Calculated properties

[r2SCAN+rVV10] monoclinic (P21/c) HfO2 with Y on 12.5% of cation sites and F on 6.25% of anion sites, zero pressure, one Hf28Y4O60F4 SQS (remark: not checked against measurements): average ion-clamped dielectric constant ε∞ = 4.37
[LAK + Boltzmann transport with a constant relaxation time] Cu3AsSe4 in I-42m, relaxed using the r2SCAN functional (remark: the same calculation in r2SCAN missed its lab check on Hall coefficients for a constant mean free path; a component's sign depends on the scattering that is assumed): initial slope dρ_H/dB of the ordinary Hall resistivity for B ∥ a at 295 K (negative if electron-like) = -0.555 ×10⁻¹⁰ m³/C, weak-field ordinary Hall constant at 295 K for a c-axis field (positive if hole-like) = -11.8 ×10⁻¹⁰ m³/C, orientation-averaged normal Hall coefficient at 295 K (low field, negative for n-type conduction) = -4.31 ×10⁻¹⁰ m³/C
[DD-RSH-CAM] InAl7N8 in Cm, B replacing Al, chemically ordered alloy, 4b site, 4 N neighbors, mean bond length 1.89 Å: trap level Et − Ev (+3/+1) = 0.43 eV, trap depth Ec − Et (+3/+1) = 4.79 eV, trap level Et − Ev (+1/0) = 1.61 eV, trap depth Ec − Et (+1/0) = 3.61 eV
[RPBE//rev-vdW-DF2] CHOH(a) → HCO(a) + H(a) on the Al-terminated (110) face of Al3Ta: activation barrier relative to the adsorbed reactant = 0.82 eV
[rev-vdW-DF2//r2SCAN+rVV10] NiCl2(10-14), reaction Ni(acac)* + Cl* + Hacac(g) → Ni(acac)2* + HCl(g) at a top Ni atom (originally bonded to 5 Cl), 1.44 nm² cell (remark: not checked against measurements; its electronic state is in doubt): reaction energy ΔE for taking up the ligand = 0.41 eV
[HSE06 on r2SCAN geometries] CdTe in F-43m, Fe_Cd at the (111) intrinsic stacking fault, charge state +1 (remark: not checked against measurements): dopant segregation energy at the site closest to the fault plane, taken from the side of the polar fault with the lower dopant energy, negative values meaning segregation is favored = 0.005 eV, dopant segregation energy at the most favorable site near the fault, taken from the side of the polar fault with the lower dopant energy, negative values meaning segregation is favored = 0.002 eV
[B2GP-PLYP-D3(BJ)//ωB97X-D3(BJ)] the gas-phase dissociative electron attachment e⁻ + SbClBr2 → SbClBr⁻ + Br (remark: not checked against measurements; a ground state's spin is unsure): thermochemical reaction threshold ΔE(0 K) = 0.88 eV
[r2SCAN+rVV10//rev-vdW-DF2] NO on RhAl(110) with mixed Al/Rh termination, simulation cell of 1.01 nm² in the surface plane (remark: not checked against measurements; lies above a mixture of thinner and denser layers in rev-vdW-DF2): average binding energy per adsorbate at 8.9 per nm², with negative meaning bound = -1.46 eV, average binding energy per adsorbate at 9.9 per nm², with negative meaning bound = -1.41 eV
[LDA] wurtzite AlN with Zn on 16.7% of the cation sites and Ta on 8.33% of the cation sites, stress-free, one quasi-random Al36Zn8Ta4N48 cell (remark: not checked against measurements): a lattice parameter = 3.140 Å, c-axis lattice constant = 5.005 Å
[HSE06 ΔSCF on r2SCAN+rVV10 geometries] OH-terminated amorphous Al2O3 (7.2 OH nm⁻²), F atom (in C2F3O2; bonded to C; one of 3 alike) of reacted CF3COOH (split into C2F3O2 (on Al) and H (on O)), adsorbed at an areal density of 0.90/nm² (remark: its lab check passed, but had no case like this; one small patch, and a learned potential made the glass; the surface is metastable, as it has a lower form; other products may be lower): F 1s XPS peak position on a binding-energy scale zeroed at the adsorbate-free surface's vacuum level and calibrated with one measured line = 693.58 eV
[r2SCAN+rVV10] amorphous SiCN:H with a hydrogen content of 39 at.% (simulation cell Si36N22C28H54), reaction Si-C + H2S → Si-SH + H-C of one molecule with one Si-C bond, at one 1.85 Å bond picked as typical, with the attacked Si bonded to 1 H, 1 N and 2 C, and the leaving C to 1 H and 3 Si at angles of 106°, 110° and 116° to the bond, with the molecule beside it, before it reacts (remark: the glass is a bond-switching model): separation between the Si under attack and the departing C = 1.84 Å, distance between the attacked Si and the S of the molecule = 4.55 Å, separation between the incoming molecule's S and the transferred H = 1.35 Å, distance of the transferred hydrogen atom from the leaving carbon atom = 4.18 Å
[harmonic transition-state theory on RPBE//rev-vdW-DF2] Ta(NH2)I2* → Ta(NH2)I* + I* on the N-terminated ε-TaN(10-11) surface: log10(k1/s⁻¹), forward step, T = 200 °C = 10.7, log10(k1/s⁻¹), forward step, T = 300 °C = 11.0, log10(k1/s⁻¹), forward step, T = 400 °C = 11.2, log10 of the reverse rate constant in s⁻¹ at 300 °C, per site at unit coverages = 5.9
[PBEsol] β-Si3N4(0001) covered with NH2 (6.0 nm⁻²) and NH (6.0 nm⁻²), band of the antisymmetric N-H stretch of weakly hydrogen-bonded NH2 bonded to Si (one mode per cell) at the reacting site after the step N-H* + HfCp(NMe2)3 → N-Hf(C5H5)(NMe2)2* + HNMe2, lateral cell size 1.5 nm² (remark: the product may have lower forms): average interatomic distance in the bonds that stretch = 1.022 Å
[PBEsol on r2SCAN geometries] Rh on Ru's site in amorphous Ru72B28, mean over sites (remark: the same calculation in r2SCAN missed its lab check; a learned potential made the glass; sites were chosen for an easy hop of the host's atom): ΔQ relative to Ru self-diffusion (ΔEm − Eb, vacancy mechanism, Eb > 0 for attraction) = -0.29 eV
[HSE06 + transition-state theory with r2SCAN prefactors] an O vacancy in amorphous In-Ga oxide (In:Ga = 1:2), 180-atom sample no. 4 (remark: a learned potential made the glass; not checked against measurements; corrected for the glass's own relaxation): log D (base 10, D in cm²/s) at 100 °C with EF pinned at the CBM and trapping in the 0 charge state = -17.9, log D (base 10, D in cm²/s) at 200 °C with EF pinned at the CBM and trapping in the 0 charge state = -14.4, log D (base 10, D in cm²/s) at 300 °C with EF pinned at the CBM and trapping in the 0 charge state = -12.2, log D (base 10, D in cm²/s) at 400 °C with EF pinned at the CBM and trapping in the 0 charge state = -10.7
[PBE0-D3(BJ)//ωB97X-D3(BJ)] gas-phase DEA reaction TiOCl2 + e⁻ → TiOCl⁻ + Cl (remark: not checked against measurements): thermochemical reaction threshold ΔE(0 K) = 2.95 eV